DFT results

Compound, Symmetry, Case, Functional, Remark, Result
B2 RuTa, Pm-3m, -, PBE, doubtful: the cell is unstable against strain in DFT, elastic constant C11 128.0 GPa; elastic constant C12 312.8 GPa; elastic constant C44 87.44 GPa
InBN2, P-3m1, -, LDA, -, density of states within about 0.2 eV of the Fermi level 0.201 states/eV per atom
MgCdZn2Te4, Pm, -, PBEsol, -, transverse speed of sound in a polycrystal 1.798 km/s; elastic Debye temperature 191.5 K
rhombohedral Sn₄As₃, #166, under uniaxial strain of +3.6% in the [1-100] direction, optB88-vdW, doubtful, density of states within about 0.2 eV of the Fermi level 0.392 states/eV per atom